Relaxed structures from a DFT study of the aqueous cleavage of the Cd-Se bond of Cd(OH)(H2O)2-SeH (a cluster model of CdSe) by H3PO4; 3 further explicit waters

They can include metastable forms and fragments. Learned potentials proposed many of the starting structures.

The reactants' complex (1 Cd, 15 H, 10 O, 1 P and 1 Se atoms, singlet), relaxed in B3LYP-D4 in a continuum of water:
28
pbc="F F F"
O 1.16 -0.942 1.221
Cd 0.382 -2.3 -0.518
O 1.995 -0.986 -1.708
O -1.465 -2.439 1.033
Se 0.984 -4.756 -1
O -1.353 1.249 -0.353
P -1.617 1.312 1.134
O -0.955 2.62 1.746
O -3.174 1.553 1.415
O -1.232 0.094 1.934
O 1.645 2.654 1.341
O 1.218 1.552 -1.14
O -1.201 -1.05 -1.68
H 0.356 -0.477 1.572
H 1.744 -0.033 -1.582
H 1.932 -1.149 -2.662
H -2.289 -2.614 0.552
H -1.548 -1.512 1.378
H 2.115 -4.396 -1.874
H 1.73 -0.239 0.87
H 0.049 2.655 1.632
H -3.576 2.252 0.872
H 1.654 2.254 0.438
H 2.093 2.01 1.911
H 0.251 1.479 -0.921
H 1.28 2.199 -1.86
H -0.868 -0.809 -2.559
H -1.309 -0.184 -1.192

The products' complex (1 Cd, 15 H, 10 O, 1 P and 1 Se atoms, singlet), relaxed in B3LYP-D4 in a continuum of water:
28
pbc="F F F"
O -2.129 -1.246 -0.259
Cd -0.493 -0.247 1.115
O -2.103 0.902 2.392
O 1.261 0.531 2.463
Se 3.318 1.322 -0.04
O -1.206 0.157 -2.386
P -0.466 1.346 -1.834
O -1.129 2.624 -2.539
O 1.034 1.353 -2.364
O -0.478 1.515 -0.333
O 0.323 -2.106 -2.423
O -0.856 -2.011 2.636
O 1.223 -1.374 0.034
H -3.022 -0.981 0.013
H -1.975 0.788 3.348
H -2.058 1.86 2.243
H 1.992 0.746 1.83
H 1.048 1.371 2.9
H 4.295 0.261 -0.349
H 1.002 -2.053 -3.112
H -0.745 3.476 -2.269
H 1.744 1.283 -1.657
H -0.232 -1.297 -2.543
H -1.959 -0.778 -1.117
H -1.218 -2.795 2.192
H -0.023 -2.312 3.035
H 1.899 -0.67 -0.098
H 0.954 -1.665 -0.877

An intermediate (1 Cd, 15 H, 10 O, 1 P and 1 Se atoms, singlet), relaxed in B3LYP-D4 in a continuum of water:
28
pbc="F F F"
O -1.373 -2.461 0.346
Cd 0.463 -1.588 -0.677
O -0.909 -0.292 -2.006
O 0.744 1.9 -2.067
Se 2.53 -2.706 -1.684
O -0.121 2.355 0.376
P 0.11 1.16 1.39
O 0.998 0.108 0.752
O -1.203 0.694 1.95
O 0.886 1.827 2.624
O -2.832 -0.154 -0.065
O 3.008 0.79 -1.075
O -1.2 -1.84 2.966
H -2.085 -1.809 0.147
H -1.683 -0.08 -1.432
H -0.418 0.553 -2.142
H 0.833 2.635 -2.693
H 1.657 1.551 -1.892
H 1.963 -2.677 -3.045
H 0.208 2.216 -0.565
H 1.767 2.177 2.402
H -0.35 -2.007 3.4
H -3.754 0.139 -0.028
H -2.369 0.247 0.713
H 2.44 0.631 -0.288
H 3.121 -0.107 -1.446
H -1.255 -2.377 1.331
H -1.175 -0.884 2.708

An intermediate (1 Cd, 15 H, 10 O, 1 P and 1 Se atoms, singlet), relaxed in B3LYP-D4 in a continuum of water:
28
pbc="F F F"
O -2.06 -1.953 0.44
Cd -0.017 -1.476 -0.801
O -1.161 0.232 -1.84
O 0.826 2.063 -1.272
Se 0.685 -3.768 -1.728
O 0.019 2.065 1.232
P -0.302 0.64 1.846
O 0.53 -0.416 1.14
O -1.779 0.369 1.896
O 0.175 0.779 3.366
O -3.242 1.053 -0.302
O 2.086 -0.299 -1.515
O 3.229 -0.507 0.922
H -2.834 -1.881 -0.141
H -1.961 0.511 -1.319
H -0.565 1.013 -1.809
H 1.213 2.86 -1.663
H 1.458 1.319 -1.435
H -0.567 -4.429 -1.314
H 0.349 2.073 0.28
H 1.122 0.971 3.473
H 3.553 -1.38 1.191
H -2.771 0.917 0.556
H -3.373 2.011 -0.374
H 2.529 -0.668 -2.295
H 2.695 -0.438 -0.745
H -2.112 -1.169 1.038
H 2.274 -0.494 1.177

An intermediate (1 Cd, 15 H, 10 O, 1 P and 1 Se atoms, singlet), relaxed in B3LYP-D4 in a continuum of water:
28
pbc="F F F"
O 1.072 -1.392 1.556
Cd -0.103 -1.698 -0.387
O 2.078 -2.131 -1.266
O 0.053 0.072 -1.871
Se -1.907 -3.476 -0.785
O -0.475 0.347 2.858
P -1.266 1.109 1.836
O -0.653 2.304 1.171
O -1.713 0.019 0.737
O -2.648 1.64 2.471
O -2.609 0.916 -1.611
O 3.102 -0.082 0.252
O 1.428 1.935 -0.454
H 1.89 -0.912 1.288
H 2.628 -1.447 -0.814
H 2.417 -2.983 -0.949
H -0.853 0.443 -1.944
H 0.592 0.791 -1.452
H -1.126 -4.16 -1.831
H 0.557 -0.76 2.13
H -2.88 1.844 -1.694
H -2.141 0.402 -0.078
H -3.122 0.971 2.993
H -3.312 0.399 -2.037
H 2.609 0.743 0.015
H 3.994 0.189 0.511
H 1.701 2.784 -0.833
H 0.689 2.133 0.187

An intermediate (1 Cd, 15 H, 10 O, 1 P and 1 Se atoms, singlet), relaxed in B3LYP-D4 in a continuum of water:
28
pbc="F F F"
O -0.17 2.661 -2.362
Cd -0.338 0.934 -0.697
O 1.711 0.306 -1.59
O -2.042 -2.532 -0.536
Se -2.554 1.544 0.566
O -0.003 -1.248 0.587
P 0.22 -1.198 2.185
O -1.146 -0.566 2.743
O 1.366 -0.228 2.368
O 0.352 -2.562 2.77
O -1.202 -0.595 -2.344
O 1.139 2.012 0.894
O 3.304 -0.432 0.454
H 3.622 -1.345 0.398
H 1.601 -0.448 -2.19
H 2.324 -0.012 -0.869
H -1.977 -3.483 -0.721
H -2.904 -2.408 -0.106
H -2.02 2.82 1.075
H -0.715 3.426 -2.116
H -1.519 0.164 2.182
H -1.605 -1.328 -1.825
H 0.735 3.008 -2.425
H -1.939 -0.185 -2.823
H 1.257 1.268 1.544
H 0.603 2.673 1.36
H -0.759 -1.818 0.273
H 2.658 -0.427 1.205

An intermediate (1 Cd, 15 H, 10 O, 1 P and 1 Se atoms, singlet), relaxed in B3LYP-D4 in a continuum of water:
28
pbc="F F F"
O -2.844 0.276 -0.317
Cd -0.976 -0.889 0.643
O -1.66 -2.772 -0.447
O 2.343 2.804 0.443
Se -1.075 -0.108 3.092
O 2.835 0.365 -0.472
P 1.71 -0.603 -0.727
O 0.336 0.089 -0.987
O 1.468 -1.663 0.345
O 2.12 -1.35 -2.107
O 0.634 -4.108 -0.325
O -1.963 2.507 1.098
O 0.027 2.532 -0.607
H -2.743 0.373 -1.277
H -2.375 -3.231 0.021
H -0.88 -3.4 -0.454
H 2.612 1.895 0.117
H -1.715 1.934 1.86
H 0.369 0.188 3.118
H 2.928 3.43 -0.01
H 1.497 -2.051 -2.363
H -0.713 2.607 0.076
H 1.061 -3.236 -0.098
H 1.017 -4.37 -1.176
H 0.144 1.5 -0.813
H -2.339 3.32 1.472
H -2.733 1.18 0.051
H 0.915 2.783 -0.157

An intermediate (1 Cd, 15 H, 10 O, 1 P and 1 Se atoms, singlet), relaxed in B3LYP-D4 in a continuum of water:
28
pbc="F F F"
O -1.331 2.783 -0.177
Cd 0.489 1.254 -0.423
O 1.47 3.423 -0.834
O -0.736 0.782 -2.372
Se 2.715 -0.107 -0.627
O -1.683 0.709 3.212
P -0.531 0.215 2.215
O 0.443 1.355 2.082
O -1.096 -0.217 0.874
O 0.075 -1.029 2.988
O 1.444 -2.563 1.371
O -0.813 -2.622 -0.235
O -0.34 -1.842 -2.809
H -1.273 3.205 0.695
H 2.428 3.379 -0.682
H 1.149 4.105 -0.221
H -0.4 1.296 -3.122
H -0.574 -0.175 -2.606
H 2.309 -0.791 -1.867
H -2.376 0.05 3.39
H -2.16 2.278 -0.149
H 0.64 -1.637 2.401
H 0.691 -2.801 0.781
H 1.947 -1.908 0.835
H -1.573 -3.197 -0.06
H -1.014 -1.751 0.206
H -0.505 -2.196 -1.899
H 0.604 -1.998 -2.968
